Crystal	Space group	System	Theory	Remark	Result
Nb	Im-3m	B trapped at a vacancy, vacancies in equilibrium, under 1 bar each of B2H6 and H2, if no compound forms	PBEsol on rescaled r2SCAN geometries	not checked against measurements	base-10 logarithm of the solid solubility of boron at 100 °C in atoms per matrix atom -9.2
RuO<sub>2</sub>	P4<sub>2</sub>/mnm	interstitial B, P_B<sub>2</sub>H<sub>6</sub> = P_H<sub>2</sub> = 1 bar, solid solution only, compounds not considered	r2SCAN	not checked against measurements; run without spin, though r2SCAN would give the crystal moments; beyond the dilute limit, so only a formal value	base-10 logarithm of the solid solubility of boron at 100 °C in atoms per matrix atom 33.3; base-10 logarithm of the solid solubility of boron at 400 °C in atoms per matrix atom 20.5; base-10 logarithm of the solid solubility of boron at 800 °C in atoms per matrix atom 14.7